Calculated properties

| Compound | Method | Result |
|---|---|---|
| O$_{2}$ on Pt(111) with 1/2 ML O* | the mean of r²SCAN and BEEF-vdW | O$_{2}$ dissociation barrier 1.42 eV; energy of dissociative adsorption of O$_{2}$ 0.58 eV; Φ before O$_{2}$ adsorption 6.11 eV |
| As substituting for Ge on the film side of the interface between Ge and amorphous Ti$_{0.50}$Ge$_{0.50}$ (sample 1, site 3, coordinated by 5 Ti and 2 Ge) | r2SCAN | volume change on adding the dopant -0.310 Å^3; energy remaining after the dopant is removed 1e-05 eV; magnitude of the residual volume change ΔV$_{res}$ after dopant removal 0.11 Å^3 |
| oxygen chemisorbed on a one-atom-thick iridium overlayer on ruthenium on the (0001) face of osmium | r²SCAN (our DFT code, free layers: 3, k points: 12, layers: 7) | incremental adsorption energy of O from 1/2 to 1 ML coverage -0.31 eV |
| Si$_{0.5}$Ge$_{0.5}$ contacted by amorphous Ti$_{0.50}$(Si,Ge)0.50 (wide sample 3) with the Si atom at site 3 of plane 5 (first neighbours: 1 Ge, 3 Si) replaced by P | r²SCAN (VASP, relaxed) | energy change on segregation from the bulk -0.69 eV; ΔSBH for electrons -0.390 eV; volume change on adding the dopant -0.134 Å^3 |